{"compound": "AlB2N3", "space_group": "Cm", "system": "+2.4% shear strain between [010] and [100]", "method": "rev-vdW-DF2", "average nearest-neighbour interatomic distance [Å]": 1.543, "shortest center-to-vertex distance in the B coordination polyhedron [Å]": 1.480, "longest B–X distance (X = first-shell neighbor) [Å]": 1.492}